Task: estimate the rev-vdW-DF2 result for the band of the O-H stretch of OH bonded to Si (the higher in wavenumber of 2 such; one mode per cell) at the reacting site after the step Y-O-H* + HfCl4 → Y-O-HfCl3* + HCl (earlier: YCp3 binds at O-H and loses Cp as CpH, then H2O replaces the grafted group's Cp with OH, releasing CpH (twice)) on OH-terminated α-cristobalite SiO2(101) with 4.9 single Si-OH groups per nm² (1.6 nm² cell) (remark: not checked against measurements; one OH had gained or lost an atom beforehand, which the equation doesn't show; the product may have lower forms).
Answer: integrated IR absorption intensity per cell, polarised along the surface normal 39 km/mol